{"compound": "reaction Co(Me-amd)2(g) + 2 SiH3CH3(g) → CoSi2(s) + 2 CH3CHNCH3(g) + C2H4(g) + 2 HCN(g) + 5 H2(g)", "system": "Me-amd: N,N'-dimethylacetamidinate", "method": "r2SCAN+rVV10//rev-vdW-DF2", "remark": "this method missed its lab check, putting depositions too far uphill", "reaction energy without zero-point or thermal corrections [eV]": 3.62, "ΔrG at 200 °C, pi = 1 bar for every gas [eV]": -1.34, "ΔrG at 300 °C, pi = 1 bar for every gas [eV]": -2.21, "ΔrG at 400 °C, pi = 1 bar for every gas [eV]": -3.09}
{"compound": "reaction Ru(Me-amd)2(CO)2(g) + 3/2 SiH4(g) → Ru(s) + 3/2 SiH3N(C(CH3)(NCH3))(CH3)(g) + 1/2 C2H6(g) + CH2NH(g) + 2 CO(g)", "system": "Me-amd: N,N'-dimethylacetamidinate", "method": "r2SCAN+rVV10//rev-vdW-DF2", "remark": "this method missed its lab check, putting depositions too far uphill", "reaction energy without zero-point or thermal corrections [eV]": 1.61, "ΔrG at 200 °C, pi = 1 bar for every gas [eV]": -0.33, "ΔrG at 300 °C, pi = 1 bar for every gas [eV]": -0.72, "ΔrG at 400 °C, pi = 1 bar for every gas [eV]": -1.11}